Computed values

[TASK] La₂TaNbO₈ [C2]: electron effective mass = 2.97 m_e
[HSE06] PbInAlF₆ [P312]: calculated smallest direct gap = 4.269 eV
[r2SCAN+rVV10] CdMnSn [P4/nmm] (remark: not the ground state): volume = 21.2 Å³/atom
[HSE06] Ba2ZrS2Te2 [I4/mmm]: calculated band gap = 0.61 eV
[SCAN] KLaHf₂O₆ [Amm2]: calculated band gap = 4.06 eV
[PBEsol] NaCu₂LaSb₂ [P3̄m1]: density of states within about 0.2 eV of the Fermi level = 0.130 states/eV per atom
[HSE06] YWN₃ [R3c]: calculated smallest direct gap = 2.635 eV
[r2SCAN] Cu₂FeAl [Fm3̄m] (remark: not the ground state): density of states within about 0.2 eV of the Fermi level = 0.553 states/eV per atom, mean Fermi velocity = 4.778 10⁵ m/s, spin polarisation near the Fermi level = -58.46 %, largest spin moment on one atom = 3.130 μB
[GFN1-xTB (tight binding)] InB4NP4 [R3m]: volume = 13.3 Å³/atom
[SCAN] Au2Ga [Fm-3m]: density of states within about 0.2 eV of the Fermi level = 0.329 states/eV per atom, mean Fermi velocity = 13.27 10⁵ m/s
[PET-OMAD-S (machine-learned potential)] CaAl₂P₂ [R3̄m] (remark: without LO-TO splitting): highest zone-center phonon = 421 cm-1
[PBEsol] Fe5GaSi2 [I4/mmm], on the lattice of Fe5GaGe2: magnetic moment = 0.38 μB/atom
[PBEsol+DMFT] Ti₂S [P6₃/mmc], at the lattice parameters of Hf₂S: largest lasting moment of a d shell in the paramagnet = 0.210 μB, largest instantaneous moment of a d shell = 1.654 μB, mass enhancement of the quasiparticles = 1.300
[PET-OMat-S (machine-learned potential)] Mo3GaC2 [P63/mmc]: bulk modulus = 200 GPa
[HSE06] MgLaAu2Zn2 [C2/m]: density of states within about 0.2 eV of the Fermi level = 0.503 states/eV per atom
[revTPSS] C15 TaCo2 [Fd-3m]: magnetic moment = 0.22 μB/atom